Simulation summary

MACE-MPA-0+D3(BJ) (machine-learned potential) gives Ga<sub>2</sub>TeSe (No. 156) (at 6 GPa) a volume of 24 Å³ per atom.